r2SCAN+rVV10 shifted to the HSE06 gap run on orthorhombic Li3OsBr8 [C222] finished: theoretical absorption edge offset above Eg = 0.06 eV, direct absorption onset at α = 10 μm⁻¹ = 1.28 eV, linear absorption coefficient (direct transitions, 589 nm) = 16 per μm, η_max of an ideal 0.5 μm thick solar cell (direct transitions only) = 24.6 %
r2SCAN shifted to the HSE06 gap run on triclinic K2HgAcF8 [P-1] finished: theoretical absorption edge offset above Eg = 0.21 eV, direct absorption onset at α = 10 μm⁻¹ = 3.33 eV, linear absorption coefficient (direct transitions, 589 nm) = 0.00 per μm, η_max of an ideal 0.5 μm thick solar cell (direct transitions only) = 12.3 %